According to DFT (r2SCAN), tetragonal Ti2RhPd [P4/mmm] has a ⟨V_Bader⟩(Ti) of 10.2 Å³, a ⟨V_Bader⟩(Rh) of 20.2 Å³ and a ⟨V_Bader⟩(Pd) of 19.7 Å³.
According to DFT (r2SCAN), NpBeP [P63/mmc] has a ⟨V_Bader⟩(Np) of 21.3 Å³, a ⟨V_Bader⟩(Be) of 4.2 Å³ and a ⟨V_Bader⟩(P) of 24.4 Å³.
At the r2SCAN+rVV10 level, monoclinic NaSn2SbBr8 [P2/m] shows a ⟨V_Bader⟩(Na) of 9.7 Å³, a ⟨V_Bader⟩(Sn) of 23.5 Å³, a ⟨V_Bader⟩(Sb) of 20.6 Å³ and a ⟨V_Bader⟩(Br) of 39.5 Å³.
According to r2SCAN+rVV10, monoclinic Sr4Sb2O [P21/m] has a ⟨V_Bader⟩(Sr) of 22.4 Å³, a ⟨V_Bader⟩(Sb) of 61.0 Å³ and a ⟨V_Bader⟩(O) of 17.5 Å³.
According to r2SCAN+rVV10, tetragonal Ca2AgSb [P4/mmm] has a ⟨V_Bader⟩(Ca) of 14.8 Å³, a ⟨V_Bader⟩(Ag) of 33.0 Å³ and a ⟨V_Bader⟩(Sb) of 41.8 Å³.
According to DFT (r2SCAN), trigonal Rb3AcU2O9 [P-3m1] has a ⟨V_Bader⟩(Rb) of 23.9 Å³, a ⟨V_Bader⟩(Ac) of 21.6 Å³, a ⟨V_Bader⟩(U) of 14.4 Å³ and a ⟨V_Bader⟩(O) of 15.8 Å³.
At the r2SCAN+rVV10 level, tetragonal ordered Mg0.5Hg0.25Cd0.25Se [I-42m] shows a ⟨V_Bader⟩(Mg) of 6.8 Å³, a ⟨V_Bader⟩(Hg) of 27.0 Å³, a ⟨V_Bader⟩(Cd) of 22.0 Å³ and a ⟨V_Bader⟩(Se) of 39.0 Å³.
At the r2SCAN+U level, Li6PuO6 [R-3m] shows a ⟨V_Bader⟩(Li) of 3.1 Å³, a ⟨V_Bader⟩(Pu) of 14.1 Å³ and a ⟨V_Bader⟩(O) of 18.2 Å³.
At the DFT (r2SCAN) level, monoclinic KGd(SO4)2·H2O [P21/c] shows a ⟨V_Bader⟩(K) of 20.5 Å³, a ⟨V_Bader⟩(Gd) of 14.1 Å³, a ⟨V_Bader⟩(H) of 2.0 Å³, a ⟨V_Bader⟩(S) of 3.4 Å³ and a ⟨V_Bader⟩(O) of 15.8 Å³.
According to r2SCAN+U+rVV10, KAgMnCl4 [P21/m] has a ⟨V_Bader⟩(K) of 21.4 Å³, a ⟨V_Bader⟩(Ag) of 20.5 Å³, a ⟨V_Bader⟩(Mn) of 12.9 Å³ and a ⟨V_Bader⟩(Cl) of 31.0 Å³.
At the DFT (r2SCAN) level, Sr3Mg7Au4 [C2/m] shows a ⟨V_Bader⟩(Sr) of 20.5 Å³, a ⟨V_Bader⟩(Mg) of 12.0 Å³ and a ⟨V_Bader⟩(Au) of 49.4 Å³.
According to r2SCAN+U, monoclinic CaFeGe2O6 [P21/c] has a ⟨V_Bader⟩(Ca) of 12.0 Å³, a ⟨V_Bader⟩(Fe) of 9.4 Å³, a ⟨V_Bader⟩(Ge) of 7.5 Å³ and a ⟨V_Bader⟩(O) of 13.8 Å³.